Simulation summary

cubic NiCu2(111) surface in Fm-3m, 19.0 Å film | LDA | vacuum work function: 5.4 eV